Calculated properties

At the r2SCAN level, substitutional Os on the Ga site (OsGa) in As1 Ga1 (total magnetic moment 1 μB for q = 0 and 2 μB for q = -1) (remark: the spin is unsure; one charge would lose its carrier to a band; such barriers missed their lab check, and real ones can be far lower) shows a classical capture barrier from the configuration-coordinate curves (electron capture at charge 0) of 0.11 eV, a Marcus capture barrier (electron capture at charge 0) of 0.11 eV and a Marcus capture barrier (hole capture at charge -1) of 1.64 eV.
At the rev-vdW-DF2 level, the band of the Hf-Cl stretch of Cl bonded to Hf (mixed with the skeletal bend at Ge bonded to four O; the lower in wavenumber of 2 such; one mode per cell) at the reacting site after the step Ge-O-H* + HfCl4 → Ge-O-HfCl3* + HCl (earlier: GeCl4 binds at O-H and loses Cl as HCl, then H2O replaces the grafted group's Cl with OH, releasing HCl (three times)) on OH-terminated α-cristobalite SiO2(101) with 4.9 single Si-OH groups per nm² (in-plane cell area of 1.6 nm²) (remark: the product may have lower forms) shows a mean length of the stretching bonds of 2.432 Å.
At the LDA level, titanium-doped Hf0.75Zr0.25O2 in the polar Pca2_1 phase, Ti on 6.25% of cation sites (fully relaxed at zero stress, one Hf23Zr7Ti2O64 special quasirandom structure, uniform switching path that exchanges the polar and spacer layers) (remark: not checked against measurements; another path to the same state is lower) shows a switching barrier of 117.2 meV per formula unit.
According to PBEsol on HSE06 geometries, a Ge dangling bond (backed by two Si and one Ge) (charge 0; spin moment 1 μB; 1.4 Å into the Si0.25Ge0.75 from the interface; nearest its centre are Ge at 0.0 Å, Si at 2.4 Å and Si at 2.4 Å) in a stack of unstrained Si0.25Ge0.75(001) with an overlayer of SiO2 (remark: atoms' shifts narrowly missed their lab check; one small model of the interface; the alloy is an ordered stand-in) has an initial-state Ge 2p binding-energy shift caused by the defect (mean over 2 atoms 3.5 Å from the defect's centre) of 0.03 eV, an initial-state O 1s binding-energy shift caused by the defect (one atom 3.5 Å from the defect's centre) of -0.01 eV, an initial-state Si 2p binding-energy shift caused by the defect (one atom 3.7 Å from the defect's centre) of -0.01 eV, an initial-state O 1s binding-energy shift caused by the defect (one atom 3.7 Å from the defect's centre) of -0.01 eV, an initial-state Si 2p binding-energy shift caused by the defect (mean over 2 atoms 3.9 Å from the defect's centre) of 0.01 eV and an initial-state Ge 2p binding-energy shift caused by the defect (mean over 2 atoms 4.0 Å from the defect's centre) of 0.01 eV.
At the PBEsol on rescaled r²SCAN geometries level, an extra H atom in amorphous Cu60Zr40 (in one cell, at the most stable site, with nearby atoms Zr 2.03, Zr 2.05, Zr 2.10, Zr 2.10 Å away, without zero-point energy) (remark: the same calculation in r2SCAN missed its lab check on diffusion barriers; a learned potential made the glass) shows a solution energy at the most stable site (per atom, from H2 gas) of -0.94 eV.
At the HSE06 on r²SCAN geometries level, an O atom (bonded to 3 In; 1.73 Å from the defect) at interstitial H (charge +1; as a hydroxyl; nearest metals In at 2.6 Å, In at 2.7 Å, In at 3.0 Å, In at 3.1 Å and In at 3.1 Å) in indium zinc oxide (amorphous, 2 In per 1 Zn) (remark: such values missed their lab check; a learned potential made the glass; includes a lasting rearrangement of the glass) shows a quadrupole coupling C_Q of ¹⁷O of -2.50 MHz.
According to HSE06, the •Si≡N3 defect near the Si3N4/GaN(1-100) interface (5.0 Å into the a-Si3N4 from interface 2) (remark: one site in one model; this method missed its lab check) has an isotropic Si-29 hyperfine coupling of the atom with the most spin (charge state 0) of -914.5 MHz.
According to optB88-vdW//rev-vdW-DF2, H2O(ads) → OH(ads) + H(ads) on Ir(211) with 1.6 nm⁻² of preadsorbed hexafluoroacetylacetonate (1.82 nm² cell, hfac: hexafluoroacetylacetonate) (remark: the same calculation in rev-vdW-DF2 missed its lab check on clean surfaces' barriers) has an activation barrier from the adsorbed reactant of 0.90 eV and a reverse activation barrier from the separately adsorbed products of 1.23 eV.
According to ωB97M-V/C-PCM//B3LYP-D4, the cluster-model (Si10, H-capped, (111)-like) corner Si(OH)-Si bond under oxidation by H2O2 with HCl in aqueous solution (stepwise oxidation by 1 molar preassociated etchant with 3 added explicit waters) (remark: this method missed its lab check) has a Gibbs energy of the reactant complex relative to the separated reactants (25 °C) of 18.6 kJ/mol, a Gibbs energy of the first transition state relative to the separated reactants (Si-O forms and H transfer, 25 °C) of 98.4 kJ/mol, a Gibbs energy of the intermediate relative to the separated reactants (adduct, 25 °C) of 90.1 kJ/mol, a Gibbs energy of the second transition state relative to the separated reactants (Si-O forms, Si-Si breaks, O-O breaks and H transfer, 25 °C) of 120.5 kJ/mol and a Gibbs energy of the product complex relative to the separated reactants (25 °C) of -494.4 kJ/mol.
At the TASK on r²SCAN+rVV10 geometries level, the RuO2/o-Hf0.5Zr0.5O2/RuO2 stack in short circuit ((001)-oriented Pca2_1 film, O-terminated (100) electrodes) (8 cation planes thick, ordered alloy, rutile RuO2 strained to fit the film, abrupt single-domain model, polarization counted from cubic fluorite, with 1/2 O added and 1/2 H added for each outermost cation at its top interface, polarized away from the top interface) (remark: the same calculation in HSE06 missed its lab check; sensitive to spin; the film became distorted at an interface) shows an electron barrier (interface that the polarization points away from) of 4.45 eV, an electron barrier (interface that the polarization points toward) of 2.62 eV, a hole barrier (interface that the polarization points away from) of 0.89 eV and a hole barrier (interface that the polarization points toward) of 2.72 eV.
At the r2SCAN level, a Ga atom (bonded to 4 O; 2.61 Å from the defect) at an O vacancy (charge 0; the missing O was bonded to 1 In and 2 Ga; nearest metals Ga at 1.4 Å, In at 1.7 Å, Ga at 2.6 Å, Ga at 3.5 Å and Ga at 3.5 Å) in amorphous In-Ga oxide (In:Ga = 1:5) (remark: not checked against measurements; a learned potential made the glass; includes a lasting rearrangement of the glass; with the core hole its sign may differ) shows an initial-state Ga 1s binding-energy shift (relative to its element's mean in the defect-free film) of 0.11 eV and an initial-state Ga 1s binding-energy shift (relative to the same atom without the defect) of 0.44 eV.
At the TASK on r²SCAN+rVV10 geometries level, zirconium-doped 2H-MoS2 (P63/mmc) at a doping concentration of 2.3×10²¹ cm⁻³ (12.5% of Mo sites) (ordered uncharged dopants in a bulk layered crystal, r2SCAN+rVV10-optimized lattice of the undoped material, spin-orbit effects ignored) (remark: not checked against measurements) shows a Fermi level below the valence band edge (undoped host with as many holes in rigid bands) of 0.917 eV and a density of states at the Fermi level (undoped host with as many holes in rigid bands) of 1.7e+22 per eV per cm³.
According to G0W0@ωB97X-D3(BJ)//ωB97X-D3(BJ), gaseous As(vinyl)3 (name: trivinylarsine) has a binding energy of occupied level 7 (counted from the highest, with levels of like energy grouped) of 14.0 eV, a binding energy of occupied level 8 (counted from the highest, with levels of like energy grouped) of 14.3 eV, a binding energy of occupied level 9 (counted from the highest, with levels of like energy grouped) of 15.2 eV, a binding energy of occupied level 10 (counted from the highest, with levels of like energy grouped) of 15.8 eV, a binding energy of occupied level 11 (counted from the highest, with levels of like energy grouped) of 17.5 eV and a binding energy of occupied level 12 (counted from the highest, with levels of like energy grouped) of 18.8 eV.
According to DD-PBE0 on HSE06 geometries, a pair made of a F interstitial defect and substitutional Mg on the Si site (F_i–Mg_Si) in 4H-SiC in P63mc (4H polytype, charge +1, spin 1, on the quasi-cubic site of Si, about Cs symmetry, nucleus: F with 1 C at 1.45 Å and 1 Mg at 1.78 Å, part of the defect, 2.53 Å from the atom with the most spin) has an isotropic ¹⁹F hyperfine coupling a of 28.4 MHz, an axial ¹⁹F hyperfine coupling b (A∥ = a + 2b) of 20.7 MHz and a net spin on the atom (in its Voronoi cell) of 0.038 electrons.
At the HSE06 ΔSCF on r²SCAN geometries level, an O atom (neighbours Ga at 1.82 Å (which has 4 O), Ga at 1.85 Å (4 O), Zn at 2.22 Å (5 O)) in non-crystalline In–Ga–Zn oxide with [In]:[Ga]:[Zn] = 1:4:1 (non-defective cell, melt-quench realization 5) (remark: not checked against measurements; a learned potential made the glass) shows a core-level O 1s binding-energy shift (relative to its element's mean in the defect-free film) of 0.36 eV.
According to r²SCAN on HSE06 geometries, a pair made of substitutional N on the O site and substitutional Ge on the Al site (NO–GeAl) in α-Al2O3 (charge +1, spin 1/2, about C1 symmetry, nucleus: Al with 5 O at 1.82 to 2.01 Å and 1 N at 2.10 Å, 2.1 Å from the atom with the most spin) (remark: the isotropic part lacks core polarization) has an isotropic ²⁷Al hyperfine coupling a of -0.45 MHz and an axial ²⁷Al hyperfine coupling b (A∥ = a + 2b) of 3.48 MHz.